Calculated properties

We ran r2SCAN+D3(BJ) on Al8 Cu4 Zr1 (C2/m) and found that its density of states within about 0.4 eV of the Fermi energy is 0.306 states/eV per atom.

We ran r²SCAN on CoCuF6 (R-3) (remark: doubtful: the run may have ended in a false, metastable or unconverged electronic or spin state) and found that its density of states within about 0.4 eV of the Fermi energy is 0.399 states/eV per atom and its electron spin polarization in an energy window around EF is -73.27 %.